DFT results

crystal, space group, method, remark, ballistic conductance per cross-sectional area of the bulk crystal for [100] transport at 300 K [×10¹⁵ S/m²]
diplatinum silicide, I4/mmm, PBEsol on rescaled r2SCAN geometries, not checked against measurements, 0.500